First-principles data

| formula | system | method | remark | result |
|---|---|---|---|---|
| a-InGaZnO₄ (cooling rate 270 K/ps) | In atom (bonded to 5 O; 3.80 Å from the defect) at an O vacancy holding one H (charge -1; as H on metal; the missing O was bonded to 1 In, 1 Ga and 2 Zn; nearest metals Ga at 1.9 Å, In at 2.2 Å, Zn at 2.2 Å, Zn at 2.7 Å and Zn at 3.6 Å) | LAK on r2SCAN geometries | such values missed their lab check, which had only other elements; a learned potential made the glass; it may ionize in a larger cell; metals trap two of the electrons, and in HSE06 such forms are almost never as stable as charge +1 | C_Q (e²qQ/h) of ¹¹⁵In 162 MHz |
| amorphous phase of In-Ga-Zn-O with 4:1:1 cation stoichiometry | In atom (bonded to 5 O at 2.06 to 2.25 Å), quenched structure 2, no defects | HSE06 on r2SCAN geometries | such values missed their lab check, which had only other elements; a learned potential made the glass | C_Q (e²qQ/h) of ¹¹⁵In -88 MHz |
| amorphous phase of In-Ga-Zn-O with 5:1:6 cation stoichiometry | In atom (bonded to 6 O at 2.10 to 2.31 Å), quenched structure 4, no defects | DFT-r2SCAN | such values missed their lab check, which had only other elements; a learned potential made the glass | C_Q (e²qQ/h) of ¹¹⁵In 140 MHz; quadrupolar asymmetry 0.66 |
| amorphous In-Ga-Zn oxide (In:Ga:Zn = 10:1:1) | In atom (bonded to 5 O; 3.99 Å from the defect) at an O vacancy holding two H (charge 0; as two H on metals; the missing O was bonded to 2 In, 1 Ga and 1 Zn; nearest metals Ga at 2.2 Å, Zn at 2.2 Å, In at 2.2 Å, In at 2.3 Å and In at 3.6 Å) | DFT-r2SCAN | such values missed their lab check, which had only other elements; a learned potential made the glass | C_Q (e²qQ/h) of ¹¹⁵In -332 MHz; quadrupolar asymmetry 0.75 |
| In-Ga-O in the amorphous phase (In:Ga at. ratio 3:1) | In atom (bonded to 6 O; to 5 O without the defect; 3.69 Å from the defect) at interstitial H (charge +1; as a hydroxyl; nearest metals In at 2.6 Å, In at 2.6 Å, Ga at 2.8 Å, In at 2.8 Å and In at 3.2 Å) | DFT-r2SCAN | such values missed their lab check, which had only other elements; a learned potential made the glass; includes a lasting rearrangement of the glass | C_Q (e²qQ/h) of ¹¹⁵In -426 MHz; quadrupolar asymmetry 0.61 |
| amorphous In-Zn oxide (In:Zn = 5:1) | In atom (neighbours O at 2.09, 2.13, 2.18, 2.25 and 2.32 Å; nearest metal Zn at 3.34 Å; 2.73 Å from the defect) at an O vacancy (charge +2; the missing O was bonded to 4 In and 1 Zn; nearest metals Zn at 2.2 Å, In at 2.5 Å, In at 2.6 Å, In at 2.7 Å and In at 2.8 Å) | HSE06 on r2SCAN geometries | such values missed their lab check, which had only other elements; a learned potential made the glass; the sign means little, as η is near 1 | C_Q (e²qQ/h) of ¹¹⁵In -152 MHz; quadrupolar asymmetry 0.98 |
| In₂O₃ in the amorphous phase | In atom (bonded to 6 O; 3.74 Å from the defect) at interstitial H (charge -1; as H on metal; nearest metals In at 1.9 Å, In at 2.0 Å, In at 2.8 Å, In at 2.8 Å and In at 3.3 Å) | LAK on r2SCAN geometries | such values missed their lab check, which had only other elements; a learned potential made the glass; usually not the lowest form at this charge; the sign means little, as η is near 1 | C_Q (e²qQ/h) of ¹¹⁵In -257 MHz |
| amorphous phase of In-Ga-Zn-O with 5:1:3 cation stoichiometry | In atom (bonded to 5 O; 3.90 Å from the defect) at interstitial H (charge +1; as a hydroxyl; nearest metals Zn at 2.4 Å, In at 2.7 Å, In at 2.9 Å, In at 2.9 Å and In at 2.9 Å) | HSE06 on r2SCAN geometries | such values missed their lab check, which had only other elements; a learned potential made the glass; includes a lasting rearrangement of the glass | C_Q (e²qQ/h) of ¹¹⁵In -321 MHz |